dangling bond of Si3≡C• type near the SiO₂/4H-SiC(1-100) interface, 1.4 Å into the 4H-SiC from interface 2 by HSE06 (remark: one site in one model) → net spin moment (charge state +1) 0.00 μB, length of the C atom's shortest bond, to Si (charge state +1) 1.867 Å, intrinsic atomic orbital (IAO) charge of the C atom (charge state +1) -0.58 e
regular Ga atom (as a self-trapping site) near the interface of amorphous HfO2 on amorphous InGaZnO4, site in the amorphous InGaZnO₄ film, 6.4 Å off interface 1, CN = 4 (O) by HSE06 (remark: one site in one model) → net spin moment (charge state 0) 0.00 μB